Simulation summary

DFT-PBEsol run on Ta3NbCo8 in P3m1, Fe substituting for Co (site 3 of 4), 1 in 24 finished: unit cell dimension a = 4.706 angstrom, unit-cell parameter c = 7.651 angstrom, average distance from the impurity site to the 6 nearest atoms = 2.335 angstrom, per-atom volume change ΔV/V0 = 0.126 %